Calculated properties

With DFT-r2SCAN, we obtain for tetragonal AgLiSr₂Te₂F₂ [No. 115] a ΔE_mix vs. P4/nmm SrLiTeF and P4/nmm SrAgTeF of -4.921 meV atom⁻¹.